Computed values

| formula | case | theory | remark | result |
|---|---|---|---|---|
| amorphous oxide with a metal composition of In:Ga:Zn = 10:1:1 | In atom (bonded to 6 O at 2.10 to 2.52 Å), quenched sample no. 4, free of defects | DFT (r2SCAN) | such values missed their lab check, which had only other elements; a learned potential made the glass | C_Q(¹¹⁵In) 236 MHz; electric field gradient asymmetry parameter 0.73 |
| amorphous In-Ga-Zn oxide (In:Ga:Zn = 2:1:1) | In atom (bonded to 5 O at 2.07 to 2.18 Å), defect-free, quenched sample 2 | r²SCAN with semicore states | such values missed their lab check, which had only other elements; a learned potential made the glass | C_Q(¹¹⁵In) 153 MHz |
| InGaZnO4 with an amorphous structure | In atom (bonded to 6 O; 3.94 Å from the defect) at an O vacancy holding one H (charge +1; as H on metal; the missing O was bonded to 2 In and 2 Zn; nearest metals Zn at 1.9 Å, In at 2.0 Å, In at 2.4 Å, Zn at 2.5 Å and Zn at 3.8 Å) | DFT (r2SCAN) | such values missed their lab check, which had only other elements; a learned potential made the glass | C_Q(¹¹⁵In) -106 MHz; electric field gradient asymmetry parameter 0.68 |
| amorphous indium gallium oxide with an atomic In:Ga ratio of 1:1 | In atom (bonded to 5 O at 2.09 to 2.26 Å), quenched sample no. 3, free of defects | HSE06 on r²SCAN geometries | such values missed their lab check, which had only other elements; a learned potential made the glass; the sign means little, as η is near 1 | C_Q(¹¹⁵In) 217 MHz |
| amorphous oxide with a metal composition of In:Ga:Zn = 4:2:3 | In atom (bonded to 5 O; 3.36 Å from the defect) at an O vacancy (charge +2; the missing O was bonded to 2 In and 2 Zn; nearest metals In at 2.2 Å, Zn at 2.3 Å, Zn at 2.4 Å, In at 2.5 Å and In at 3.4 Å) | HSE06 on r²SCAN geometries | such values missed their lab check, which had only other elements; a learned potential made the glass | C_Q(¹¹⁵In) 120 MHz |
| amorphous oxide with a metal composition of In:Ga:Zn = 5:1:3 | In atom (bonded to 6 O at 2.04 to 2.48 Å), quenched sample no. 4, free of defects | HSE06 on r²SCAN geometries | such values missed their lab check, which had only other elements; a learned potential made the glass; the sign means little, as η is near 1 | C_Q(¹¹⁵In) -352 MHz |
| amorphous In2O3 | In atom (bonded to 5 O; 3.38 Å from the defect) at interstitial H (charge +1; as a hydroxyl; nearest metals In at 2.6 Å, In at 2.7 Å, In at 2.8 Å, In at 2.9 Å and In at 3.1 Å) | LAK on r²SCAN geometries | such values missed their lab check, which had only other elements; a learned potential made the glass | C_Q(¹¹⁵In) 129 MHz |
| amorphous oxide with a metal composition of In:Ga:Zn = 3:2:1 | In atom (bonded to 6 O at 2.13 to 2.33 Å), quenched sample no. 2, free of defects | LAK on r²SCAN geometries | such values missed their lab check, which had only other elements; a learned potential made the glass | C_Q(¹¹⁵In) 177 MHz |
| amorphous oxide with a metal composition of In:Ga:Zn = 3:1:2 | In atom (bonded to 6 O; 3.35 Å from the defect) at interstitial H (charge +1; as a hydroxyl; nearest metals Zn at 2.2 Å, Ga at 2.5 Å, In at 2.6 Å, In at 2.9 Å and In at 2.9 Å) | LAK on r²SCAN geometries | such values missed their lab check, which had only other elements; a learned potential made the glass | C_Q(¹¹⁵In) -70 MHz |
| amorphous indium gallium oxide with an atomic In:Ga ratio of 2:1 | In atom (bonded to 6 O; 3.98 Å from the defect) at interstitial H (charge -1; as a hydroxyl; nearest metals Ga at 2.4 Å, In at 2.4 Å, Ga at 2.4 Å, In at 2.7 Å and Ga at 2.7 Å) | LAK on r²SCAN geometries | such values missed their lab check, which had only other elements; a learned potential made the glass; the structure isn't a minimum in HSE06; metals trap two of the electrons, and in HSE06 such forms are almost never as stable as charge +1 | C_Q(¹¹⁵In) -86 MHz |
| amorphous indium gallium oxide with an atomic In:Ga ratio of 3:1 | In atom (bonded to 6 O at 2.13 to 2.34 Å), quenched sample no. 3, free of defects | HSE06 on r²SCAN geometries | such values missed their lab check, which had only other elements; a learned potential made the glass | C_Q(¹¹⁵In) 230 MHz |
| amorphous indium zinc oxide with an atomic In:Zn ratio of 5:1 | In atom (bonded to 4 O; 2.54 Å from the defect) at interstitial H (charge -1; as a hydroxyl; nearest metals Zn at 2.1 Å, In at 2.5 Å, In at 2.5 Å, In at 2.6 Å and In at 3.2 Å) | DFT (r2SCAN) | such values missed their lab check, which had only other elements; a learned potential made the glass; it may ionize in a larger cell; metals trap two of the electrons, and in HSE06 such forms are almost never as stable as charge +1 | C_Q(¹¹⁵In) -343 MHz; electric field gradient asymmetry parameter 0.57 |
| amorphous In-Ga-Zn oxide (In:Ga:Zn = 2:1:2) | In atom (bonded to 6 O at 2.14 to 2.27 Å), defect-free, quenched sample 4 | LAK on r²SCAN geometries | such values missed their lab check, which had only other elements; a learned potential made the glass | C_Q(¹¹⁵In) 115 MHz |
| amorphous oxide with a metal composition of In:Ga:Zn = 1:1:2 | In atom (with a share of the trapped electrons; neighbours O at 2.13, 2.17 and 2.24 Å; nearest metal Zn at 2.61 Å; 1.51 Å from the defect) at an O vacancy (charge 0; the missing O was bonded to 1 In, 1 Ga and 2 Zn; nearest metals In at 1.5 Å, Zn at 2.2 Å, Zn at 2.3 Å, Ga at 2.7 Å and Zn at 3.5 Å) | HSE06 on r²SCAN geometries | such values missed their lab check, which had only other elements; a learned potential made the glass | C_Q(¹¹⁵In) -424 MHz; electric field gradient asymmetry parameter 0.57 |
| amorphous In-Ga-Zn oxide (In:Ga:Zn = 5:1:6) | In atom (bonded to 5 O; 3.72 Å from the defect) at an O vacancy holding two H (charge +2; as one H on metal and a hydroxyl; the missing O was bonded to 1 In and 3 Zn; nearest metals Zn at 1.8 Å, In at 2.0 Å, Zn at 2.4 Å, Zn at 2.4 Å and In at 3.6 Å) | LAK on r²SCAN geometries | such values missed their lab check, which had only other elements; a learned potential made the glass; includes a lasting rearrangement of the glass | C_Q(¹¹⁵In) 105 MHz |
| amorphous indium zinc oxide with an atomic In:Zn ratio of 1:1 | In atom (bonded to 5 O; 3.76 Å from the defect) at interstitial H (charge +1; as a hydroxyl; nearest metals In at 2.6 Å, Zn at 2.6 Å, In at 2.7 Å, In at 2.9 Å and In at 3.0 Å) | HSE06 on r²SCAN geometries | such values missed their lab check, which had only other elements; a learned potential made the glass; includes a lasting rearrangement of the glass | C_Q(¹¹⁵In) 177 MHz |